Calculated properties

KGd(SeO$_4$)$_2$ [P$\bar{3}$m1]; r2SCAN; hole mass (in the ab plane): 8.9 m_e; hole mass (along c): 7.8 m_e
CsCuS [Pnma]; r2SCAN+rVV10; hole mass (along b): 0.24 m_e; hole mass (along a): 7.7 m_e; hole mass (along c): 10 m_e
Li$_3$AlSb$_2$ [Ibam]; r2SCAN; hole mass (along c): 0.27 m_e; hole mass (along a): 0.42 m_e; hole mass (along b): 0.85 m_e
C$_{12}$H$_8$O$_3$ [P$\bar{1}$]; r2SCAN+rVV10; hole mass (at 17° from the normal to the ab plane): 1.7 m_e; hole mass (at 16° from b): 6.8 m_e
Tl2SnAs2S6 [P-3]; r2SCAN+rVV10; hole mass (in the ab plane): 1.3 m_e; hole mass (along c): 2.0 m_e
TlMoOI$_4$ [C2]; r2SCAN+U+rVV10; hole mass (at 17° from the normal to the ab plane): 0.52 m_e; hole mass (along b): 1.8 m_e; hole mass (at 17° from a): 4.3 m_e
BaCu$_2$Se$_2$ [Fddd]; r2SCAN; hole mass (along a): 0.35 m_e; hole mass (along c): 1.4 m_e; hole mass (along b): 3.3 m_e
TlCaVS$_4$ [P2$_1$/m]; r2SCAN+rVV10; hole mass (along b): 0.46 m_e; hole mass (at 4° from a): 2.7 m_e; hole mass (at 4° from the normal to the ab plane): 7.1 m_e
Rb3La2YS6 [C2/m]; r2SCAN+rVV10; hole mass (along a): 0.99 m_e; hole mass (along b): 1.0 m_e; hole mass (normal to the ab plane): 4.2 m_e
C$_2$H$_8$N$_4$O$_4$Se [P$\bar{1}$]; r2SCAN+rVV10; hole mass (at 7° from b): 1.5 m_e; hole mass (at 15° from the normal to the ab plane): 8.6 m_e; hole mass (at 15° from the normal to the bc plane): 34 m_e
Cu2CdGeTeS3 [Cm]; r2SCAN; hole mass (along b): 0.34 m_e; hole mass (at 7° from the normal to the ab plane): 1.1 m_e; hole mass (at 7° from a): 5.1 m_e
CaFeOS [P63mc]; r2SCAN; hole mass (in the ab plane): 14 m_e; hole mass (along c): 4.5 m_e
Ba$_3$AsN [P6$_3$/mmc]; r2SCAN+rVV10; hole mass (in the ab plane): 0.58 m_e; hole mass (along c): 0.22 m_e
SrCu(TeO$_3$)$_2$ [C2/c]; r2SCAN; hole mass (along b): 43 m_e
CsAgB$_2$Br$_8$ [P$\bar{3}$]; r2SCAN+rVV10; hole mass (in the ab plane): 2.0 m_e; hole mass (along c): 12 m_e
SiO$_2$ [Ama2]; r2SCAN; hole mass (along a): 3.1 m_e; hole mass (along c): 5.8 m_e; hole mass (along b): 8.5 m_e